{"formula": "Sn2GeSi", "sg": "Pmm2", "case": "As substituting for Sn (next to 2 Ge and 2 Sn), 6.25% As", "xc": "DFT (PBEsol)", "remark": "doubtful", "density of states within about 0.4 eV of the Fermi energy [states/eV per atom]": 0.157}
{"formula": "monoclinic BaCaCd4Sb4", "sg": "P2/m, no. 10", "xc": "DFT (PBE)", "density of states within about 0.4 eV of the Fermi energy [states/eV per atom]": 0.054}
{"formula": "hexagonal SbNbS4", "sg": "P-6m2, no. 187", "case": "Ge(Sb) center, 11.1% Ge substitution", "xc": "DFT (LDA)", "density of states within about 0.4 eV of the Fermi energy [states/eV per atom]": 0.598}
{"formula": "trigonal ZrTe2", "sg": "P-3m1, no. 164", "case": "Zr(i)^{0} center, -0.75% biaxial strain in the (0001) plane, 27-atom supercell", "xc": "DFT (LDA)", "density of states within about 0.4 eV of the Fermi energy [states/eV per atom]": 0.411}
{"formula": "G-phase Ti6Ni16Ge7", "xc": "AM05", "density of states within about 0.4 eV of the Fermi energy [states/eV per atom]": 0.713}
{"formula": "LaIrGe3", "sg": "I4mm", "case": "Si substituting for Ge (4-fold site), 16.7% Si", "xc": "DFT (LDA)", "density of states within about 0.4 eV of the Fermi energy [states/eV per atom]": 0.320}
{"formula": "In4PAsSb2", "sg": "R3m", "case": "neutral P-on-As antisite, 32-atom cell", "xc": "DFT (r2SCAN)", "remark": "doubtful", "density of states within about 0.4 eV of the Fermi energy [states/eV per atom]": 0.041}
{"formula": "aurostibite (AuSb2)", "case": "Pt(Au) center, substitution level 1/8", "xc": "DFT (PBE)", "density of states within about 0.4 eV of the Fermi energy [states/eV per atom]": 0.427}
{"formula": "orthorhombic AgTaS3", "sg": "Cmcm, no. 63", "case": "Ta(Ag)^{0} center, 30 atoms/cell", "xc": "DFT (r2SCAN)", "density of states within about 0.4 eV of the Fermi energy [states/eV per atom]": 0.241}
{"formula": "CaMn2Te3", "sg": "P-3m1", "xc": "DFT (PBE)", "remark": "not the ground state", "density of states within about 0.4 eV of the Fermi energy [states/eV per atom]": 0.254, "spin polarisation in the vicinity of the Fermi level [%]": 7.74, "maximum local spin moment [μB]": 4.743}
{"formula": "NbWS2Se2", "sg": "P3m1", "xc": "GFN1-xTB (tight binding)", "density of states within about 0.4 eV of the Fermi energy [states/eV per atom]": 0.524}
{"formula": "trigonal WTaS2Se2", "sg": "P3m1, no. 156", "case": "Se(Ta)^{0} center, 24 atoms/cell", "xc": "optB88-vdW", "density of states within about 0.4 eV of the Fermi energy [states/eV per atom]": 0.180}
{"formula": "trigonal Sn2SiGe3", "sg": "P3m1, no. 156", "xc": "DFT (LDA)", "density of states within about 0.4 eV of the Fermi energy [states/eV per atom]": 0.068}
{"formula": "orthorhombic FeNiB", "sg": "Amm2, no. 38", "case": "Pt(Ni) center (site 2 of 3), substitution level 1/8", "xc": "DFT (PBE)", "density of states within about 0.4 eV of the Fermi energy [states/eV per atom]": 0.819, "spin polarisation in the vicinity of the Fermi level [%]": -33.81, "net spin magnetisation per cell [μB]": 16.17, "maximum local spin moment [μB]": 2.048}
{"formula": "orthorhombic Pt4SiGe", "sg": "Cmmm, no. 65", "xc": "DFT (PBEsol)", "density of states within about 0.4 eV of the Fermi energy [states/eV per atom]": 0.266}
{"formula": "monoclinic MnFe2Co", "sg": "P2/m, no. 10", "case": "Ni(Fe) center, 12.5% Ni substitution", "xc": "DFT (PBE)", "density of states within about 0.4 eV of the Fermi energy [states/eV per atom]": 1.230, "spin polarisation in the vicinity of the Fermi level [%]": 9.87, "net spin magnetisation per cell [μB]": 32.19, "maximum local spin moment [μB]": 2.435}